Calculated properties

crystal & symmetry & theory & remark & phonon-limited electron mean free path at 295 K along the a axis, calculated as ρλ divided by the phonon-limited resistivity [nm] & b-axis electron mean free path at 295 K, ρλ/ρ_ph [nm] & c-axis electron mean free path at 295 K, ρλ/ρ_ph [nm] & current-weighted electron mean free path along the a axis at 295 K [nm] & current-weighted electron MFP along b at 295 K [nm] & current-weighted electron mean free path along the c axis at 295 K [nm] \\
\hline
Ni2Si & Pnma & PBEsol + Boltzmann transport & the same calculation in r2SCAN missed its lab check & 6.10 & 7.00 & 6.46 & 7.23 & 8.25 & 7.07 \\